Relaxed structures from a DFT study of Zn on Ga's site next to Zr on Ga's site in Ga2O3 (C2/m)

They can include metastable forms and reference structures, such as a clean host or a free molecule. Learned potentials proposed many of the starting structures, and made any amorphous part.

A periodic cell (Ga66O102ZnZr), relaxed in r2SCAN:
170
Lattice="-3.3555 -4.5596 -11.2827 -1.3864 -12.1589 5.6413 -10.8701 6.0794 -5.6413" pbc="T T T"
Ga -13.531 -1.519 -15.258
Ga -13.516 1.52 -15.259
O -13.057 -4.562 -13.494
O -13.048 -1.527 -13.491
O -13.059 1.52 -13.485
Ga -10.191 -3.044 -12.953
Ga -10.184 -0.006 -12.945
O -9.195 -1.531 -12.658
O -9.189 -4.558 -12.645
Ga -13.413 -6.079 -12.333
Ga -13.423 -3.042 -12.337
Ga -13.401 -0.006 -12.334
O -11.516 -6.078 -11.651
O -5.386 -4.557 -11.634
O -11.524 -3.047 -11.648
O -11.526 -0.003 -11.644
O -7.434 -6.077 -10.962
O -13.578 -7.606 -10.935
O -13.587 -4.56 -10.936
O -7.441 -3.048 -10.938
O -13.583 -1.524 -10.932
Ga -11.703 -4.557 -10.259
Ga -11.704 -1.507 -10.252
Ga -11.694 -10.65 -10.233
Ga -11.696 -7.62 -10.247
Ga -5.553 -6.079 -10.227
Ga -5.544 -3.037 -10.238
Ga -11.693 1.524 -10.235
O -9.79 -7.636 -9.928
O -3.644 -6.075 -9.906
O -9.788 -4.555 -9.884
O -9.799 -1.498 -9.925
O -9.794 1.52 -9.9
Ga -8.809 -6.112 -9.734
Ga -8.804 -3.009 -9.694
Ga -8.778 -9.154 -9.619
Ga -8.786 0.012 -9.628
O -12.055 -12.167 -9.072
O -12.061 -9.134 -9.086
O -5.897 -7.594 -9.073
O -12.078 -6.081 -9.124
O -5.896 -4.55 -9.068
O -12.066 -3.03 -9.106
O -5.904 -1.525 -9.078
O -12.057 0.003 -9.08
O -12.049 3.043 -9.074
O -8.243 -6.095 -7.996
O -8.243 -9.248 -7.896
O -8.331 -2.944 -7.907
O -8.328 0.026 -7.85
O -8.315 -12.189 -7.843
Ga -5.442 -13.679 -7.299
Ga -5.451 -10.642 -7.305
Ga -11.573 -9.123 -7.311
Ga -5.463 -7.603 -7.285
Ga -11.691 -6.124 -7.342
Ga -5.359 -4.554 -7.311
Ga -11.665 -3.002 -7.33
Ga -5.443 -1.514 -7.307
Ga -11.583 0.009 -7.31
Ga -11.573 3.043 -7.304
O -10.644 -7.58 -7.056
O -10.714 -4.566 -7.063
O -4.447 -12.161 -7.024
O -10.584 -10.646 -7.02
O -4.455 -9.123 -7.025
O -4.43 -6.095 -7.023
O -4.42 -3.014 -7.019
O -10.599 -1.526 -7.031
O -10.585 1.522 -7.017
O -10.579 4.56 -7.015
Zr -8.688 -4.619 -6.766
Ga -8.665 -13.687 -6.69
Ga -8.662 -10.655 -6.685
Zn -8.675 -7.699 -6.724
Ga -2.518 -3.033 -6.686
Ga -8.687 -1.455 -6.674
Ga -8.675 1.542 -6.69
O -6.772 -13.692 -5.994
O -6.76 -10.671 -5.986
O -12.908 -9.127 -5.993
O -12.939 -6.074 -5.977
O -6.695 -4.534 -5.998
O -6.784 -1.515 -6.008
O -6.783 1.519 -5.998
O -6.732 -7.586 -5.938
O -8.834 -12.189 -5.28
O -2.707 -4.56 -5.287
O -8.832 -2.977 -5.262
O -2.702 -1.517 -5.282
O -8.843 0.012 -5.285
O -8.841 3.039 -5.281
O -8.82 -9.224 -5.244
O -8.818 -6.013 -5.187
Ga -6.937 -12.161 -4.594
Ga -6.954 -9.125 -4.597
Ga -13.07 -7.602 -4.588
Ga -6.922 -6.12 -4.553
Ga -6.918 -3.023 -4.576
Ga -6.943 0.009 -4.601
Ga -6.953 3.04 -4.59
O -5.022 -15.198 -4.261
O -5.023 -12.169 -4.256
O -11.159 -7.606 -4.269
O -11.161 -4.552 -4.284
O -5.017 -3.032 -4.264
O -11.168 -1.516 -4.276
O -5.037 0 -4.263
O -11.166 1.523 -4.272
O -5.033 -9.129 -4.247
O -5.018 -6.084 -4.243
Ga -4.026 -13.681 -3.971
Ga -4.041 -10.645 -3.971
Ga -10.162 -9.129 -3.984
Ga -4.038 -7.611 -3.973
Ga -4.034 -4.559 -3.978
Ga -10.18 -3.027 -3.965
Ga -4.031 -1.513 -3.982
Ga -10.182 0.004 -3.978
Ga -10.19 -6.083 -3.948
O -7.279 -10.655 -3.425
O -7.306 -7.618 -3.405
O -7.259 -4.551 -3.439
O -7.286 -1.507 -3.439
O -7.304 1.515 -3.439
O -3.544 -13.667 -2.2
O -3.564 -10.639 -2.195
O -9.711 -9.111 -2.203
O -3.565 -7.607 -2.198
O -9.707 -6.078 -2.189
O -3.564 -4.56 -2.207
O -9.695 -3.04 -2.204
O -3.556 -1.518 -2.216
O -3.566 1.514 -2.21
Ga -6.832 -10.639 -1.658
Ga -6.819 -4.554 -1.658
Ga -6.826 -1.515 -1.67
Ga -6.83 -7.6 -1.641
O -5.838 -12.158 -1.363
O -5.841 -9.122 -1.356
O -5.832 -6.079 -1.377
O -11.96 -4.559 -1.38
O -5.827 -3.03 -1.378
Ga -3.91 -3.043 -1.061
Ga -3.911 -0.003 -1.065
Ga -3.942 -12.156 -1.032
Ga -3.944 -9.118 -1.033
Ga -10.058 -7.599 -1.041
Ga -3.924 -6.079 -1.045
Ga -10.054 -4.558 -1.042
O -8.173 -7.606 -0.35
O -2.04 -6.079 -0.36
O -8.166 -4.562 -0.367
O -2.033 -3.036 -0.356
O -2.062 -9.108 -0.343
O -4.091 -4.556 0.349
O -4.102 -10.634 0.368
O -4.103 -7.594 0.367
O -10.221 -6.084 0.358
Ga -2.212 -10.637 1.06
Ga -2.213 -7.596 1.052
Ga -2.21 -4.556 1.054
O -6.433 -9.121 1.382
O -6.438 -6.099 1.353
Ga -5.438 -10.635 1.666
Ga -5.437 -7.603 1.673
O -2.547 -12.159 2.213
O -2.554 -9.119 2.211
O -2.538 -6.084 2.2
Ga -2.084 -12.158 3.986
